stillwellite-type lead borophosphate, neutral V_O center (next to 1 P), 24-atom supercell | PBE0 | calculated largest gap near EF 5.338 eV | calculated HOMO-LUMO gap 5.338 eV